Task: estimate the r2SCAN+U with independent particles and r2SCAN+U's gap, at long wavelengths result for MgTi2O4 [P41] (gap: own, wavelength: 589, thickness: 30).
Answer: long-wavelength refractive index (IPA) 2.30 and static birefringence Δn (IPA) 0.015

Task: estimate the r2SCAN with independent particles and HSE06's gap, at long wavelengths result for Ti2PoO6 [Pbcn] (gap: HSE06, wavelength: 589, thickness: 500).
Answer: long-wavelength refractive index (IPA) 2.49 and static birefringence Δn (IPA) 0.125

Task: estimate the r2SCAN with independent particles and HSE06's gap, at long wavelengths result for monoclinic FK5O27V10 [Pm, no. 6] (gap: HSE06, wavelength: 589, thickness: 500).
Answer: long-wavelength refractive index (IPA) 2.01 and static birefringence Δn (IPA) 0.086

Q: What does r2SCAN with independent particles and r2SCANh's gap, at long wavelengths give for orthorhombic N3NdW [Pna21, no. 33] (gap: own, wavelength: 1550, thickness: 500)?
A: The long-wavelength refractive index (IPA) is 3.25 and the static birefringence Δn (IPA) is 0.265.